DFT results

Q: What does r2SCAN+rVV10 give for the (101) surface of tetragonal Ca<sub>2</sub>Sb in #139 (terminated by Ca over Ca and Sb and, on the other side, terminated by Ca over Sb)?
A: The average surface energy is 0.76 J m-2 and the half the trace of the mean surface stress tensor (tensile positive) is 0.3 N/m.

Task: estimate the DFT (r2SCAN) result for the (11-20) surface of La6ZnGe2S14 in P3 (ending in La over La and S and, on the other side, ending in La over LaS).
Answer: average surface energy 0.77 J m-2, depth of empty surface states below the conduction band minimum 0.61 eV and half the trace of the mean surface stress tensor (tensile positive) 0.3 N/m